DFT results

compound & symmetry & case & method & remark & result \\
\hline
CuRh2Zn & I-4m2 & - & HSE06 & - & E_f -0.19 eV/atom \\
monoclinic GeSi7 & Cm, monoclinic & (001) in-plane biaxial strain of -2.4%, no out-of-plane cell relaxation & GFN1-xTB (tight binding) & - & lowest zone-center optical phonon frequency (negative if imaginary) 70.72 cm⁻¹ \\
Ag3VTe4 & P-43m & - & LDA & doubtful & CBM effective mass 1.41 m_0 \\
tetragonal KNaCdS2 & I-4m2, tetragonal & - & LDA & - & lowest zone-center optical phonon frequency (negative if imaginary) 62.11 cm⁻¹ \\
hexagonal RbICl2 & P63/mmc, hexagonal & - & r2SCAN & - & atomic volume 47.0 Å³/atom \\
cubic TiCrNiAl & F-43m, cubic & - & PET-OMat-S (machine-learned potential) & - & lowest zone-center optical phonon frequency (negative if imaginary) 208.2 cm⁻¹ \\
hexagonal Ta4ZnC2S & P-6m2, hexagonal & - & LDA & - & calculated electronic band gap 0.00 eV \\
orthorhombic Pb2Ge7Si & Imm2, orthorhombic & - & r2SCAN & - & volumetric mass density 6.129 g/cc; ⟨dNN⟩ 2.506 Å; cell parameter a 4.154 Å; unit-cell edge length b 20.85 Å; cell length c 5.950 Å; mean separation ⟨d⟩ between lead and its 4 closest neighbors 2.686 Å \\
trigonal Be2CdZn3Te6 & P3m1, trigonal & - & DD-r²SCANH & - & calculated electronic band gap 2.55 eV \\
orthorhombic CsH2I & Pmmn, orthorhombic & - & LDA & - & lowest zone-center optical phonon frequency (negative if imaginary) -221.8 cm⁻¹ \\
tetragonal Zr2InAl & P4/mmm, tetragonal & biaxially strained by -1% in the (100) plane & r2SCAN & - & cell length c 8.619 Å; volumetric mass density 6.635 g/cc; ⟨dNN⟩ 2.972 Å; min. Zr–1NN distance 2.948 Å; maximum distance from Zr to its first-shell neighbors 3.172 Å; strain perpendicular to the (100) plane 0.701 % \\
Ca2Zn2O2SeTe & P3m1 & - & r²SCAN+D4 & doubtful: it includes the strain energy of another functional's geometry & E_f -1.90 eV/atom \\
monoclinic Cd2STe & Cm, monoclinic & - & r2SCAN & - & atomic volume 24.8 Å³/atom \\
cubic VRuSb & F-43m, cubic & with the lattice vectors of VFeSb & PBE0 & - & calculated electronic band gap 1.72 eV \\
hexagonal NbSnS2Se2 & P-6m2, hexagonal & under an applied pressure of 1 GPa & LDA+SOC & - & density of states N(E) averaged over approximately EF ± 0.2 eV 0.568 states/eV per atom \\
rhombohedral Mg2SnGeS6 & R3, rhombohedral & - & r2SCAN & - & volumetric mass density 3.580 g/cc; ⟨dNN⟩ 2.454 Å; cell parameter a 6.336 Å; cell length c 17.30 Å; average distance from the S site to its 4 nearest neighbors 2.546 Å \\